Computed values

Calculations on BaMn(SO4)2 (C2/m) with HSE06 hybrid DFT yield a calculated E_g (direct) of 6.06 eV.
Calculations on KPu2Br8 (P-1, No. 2) with HSE06 hybrid DFT yield a calculated E_g (direct) of 0.26 eV.
With r2SCAN+U, we obtain for V3O4F2 (C2/m, No. 12) a calculated E_g (direct) of 0.68 eV.
Calculations on Ba2Fe3O8 (P-1, No. 2) with HSE06 hybrid DFT yield a calculated E_g (direct) of 2.42 eV.
With HSE06 hybrid DFT, we obtain for Ba2(O2)F2 (C2/m) a calculated E_g (direct) of 5.03 eV and a bandgap calculated with spin–orbit coupling (SOC) of 5.03 eV.
With r2SCAN meta-GGA, we obtain for SrBeHf2N4 (Cmcm) a calculated E_g (direct) of 1.25 eV and a bandgap calculated with spin–orbit coupling (SOC) of 0.98 eV.
Calculations on ordered AgSn0.5Ge0.5Br3 (R3, No. 146) with HSE06 hybrid DFT yield a calculated E_g (direct) of 3.08 eV, a bandgap calculated with spin–orbit coupling (SOC) of 2.87 eV and a calculated direct band gap with SOC of 2.89 eV.
Calculations on NiGeSe3 (C2/m, No. 12) with HSE06 hybrid DFT yield a calculated E_g (direct) of 1.81 eV and a bandgap calculated with spin–orbit coupling (SOC) of 1.78 eV.
With HSE06 hybrid DFT, we obtain for Ba3PdTe2O9 (P-3m1, No. 164) a calculated E_g (direct) of 0.65 eV.
Calculations on Tl4GeS4 (Cc) with HSE06 hybrid DFT yield a calculated E_g (direct) of 2.50 eV, a bandgap calculated with spin–orbit coupling (SOC) of 2.11 eV and a calculated direct band gap with SOC of 2.28 eV. In experiments on Tl4GeS4 (phase not stated), the band gap is 2.1 eV.
Calculations on RbHg5Br11 (C2/m) with HSE06 hybrid DFT yield a calculated E_g (direct) of 3.36 eV, a bandgap calculated with spin–orbit coupling (SOC) of 3.10 eV and a calculated direct band gap with SOC of 3.29 eV.
With HSE06 hybrid DFT, we obtain for BaCrSn2F8 (P-1) a calculated E_g (direct) of 3.55 eV and a bandgap calculated with spin–orbit coupling (SOC) of 3.54 eV.
With HSE06 hybrid DFT, we obtain for TlGeS2 (Pnma, No. 62) a calculated E_g (direct) of 2.21 eV, a bandgap calculated with spin–orbit coupling (SOC) of 2.01 eV and a calculated direct band gap with SOC of 2.12 eV.
Calculations on Rb4K2BiSb (P-6m2, No. 187) with HSE06 hybrid DFT yield a calculated E_g (direct) of 0.64 eV, a bandgap calculated with spin–orbit coupling (SOC) of 0.21 eV and a calculated direct band gap with SOC of 0.21 eV.
Calculations on barite-type CaSO4 (Pnma) with HSE06 hybrid DFT yield a calculated E_g (direct) of 8.17 eV and a bandgap calculated with spin–orbit coupling (SOC) of 8.14 eV.
Calculations on PaHCl2 (P6_3/mmc, No. 194) with HSE06 hybrid DFT yield a calculated E_g (direct) of 0.22 eV.
With r2SCAN+rVV10, we obtain for C26H24N6O8 (P-1, No. 2) a calculated E_g (direct) of 2.25 eV.
Calculations on TlAlThS4 (P2_1/m, No. 11) with HSE06 hybrid DFT yield a calculated E_g (direct) of 3.40 eV, a bandgap calculated with spin–orbit coupling (SOC) of 3.05 eV and a calculated direct band gap with SOC of 3.31 eV.
Calculations on Rb2SrPbCl6 (P21/c) with r2SCAN+rVV10 yield a calculated E_g (direct) of 4.88 eV and a bandgap calculated with spin–orbit coupling (SOC) of 3.96 eV.
With HSE06 hybrid DFT, we obtain for Ni3Mo2O8(TeO3) (C2/m, No. 12) a calculated E_g (direct) of 3.90 eV and a bandgap calculated with spin–orbit coupling (SOC) of 3.84 eV.
Calculations on Ga2Al4O9 (P-3c1, No. 165) with GW (G₀W₀@r2SCAN) yield a calculated E_g (direct) of 7.88 eV, a quasiparticle residue at the top of the valence band of 0.81, a quasi-particle pole strength at the conduction band bottom of 0.85, a bandgap calculated with spin–orbit coupling (SOC) of 7.83 eV and a calculated direct band gap with SOC of 7.88 eV.
Calculations on Na2CuBe2O4 (C2/m, No. 12) with HSE06 hybrid DFT yield a calculated E_g (direct) of 3.84 eV.
With HSE06 hybrid DFT, we obtain for Rb2CaCl3F (Immm, No. 71) a calculated E_g (direct) of 6.58 eV and a bandgap calculated with spin–orbit coupling (SOC) of 6.57 eV.
With HSE06 hybrid DFT, we obtain for KLiCeSe3 (P2_1/m, No. 11) a calculated E_g (direct) of 1.99 eV and a bandgap calculated with spin–orbit coupling (SOC) of 1.73 eV.
With r2SCAN meta-GGA, we obtain for KCaAlH6 (P312) a calculated E_g (direct) of 2.92 eV.
With HSE06 hybrid DFT, we obtain for EuSbO2Cl (Cmcm, No. 63) a calculated E_g (direct) of 2.41 eV and a bandgap calculated with spin–orbit coupling (SOC) of 2.13 eV.
With HSE06 hybrid DFT, we obtain for Zn4AsNCl2 (I-4, No. 82) a calculated E_g (direct) of 2.45 eV and a bandgap calculated with spin–orbit coupling (SOC) of 2.33 eV.
With HSE06 hybrid DFT, we obtain for BaIrO5 (P-1, No. 2) a calculated E_g (direct) of 1.53 eV.
With HSE06 hybrid DFT, we obtain for Ag5BiSe4 (Immm) a calculated E_g (direct) of 0.82 eV, a bandgap calculated with spin–orbit coupling (SOC) of 0.43 eV and a calculated direct band gap with SOC of 0.64 eV.
Calculations on Sr2ZnAsN (P2_1/m, No. 11) with HSE06 hybrid DFT yield a calculated E_g (direct) of 1.54 eV and a bandgap calculated with spin–orbit coupling (SOC) of 1.51 eV.
Calculations on KMnCrCl5 (C2/c, No. 15) with HSE06 hybrid DFT yield a calculated E_g (direct) of 3.14 eV.
With HSE06 hybrid DFT, we obtain for Rb2AuF6 (C2/m) a calculated E_g (direct) of 2.60 eV and a bandgap calculated with spin–orbit coupling (SOC) of 2.54 eV.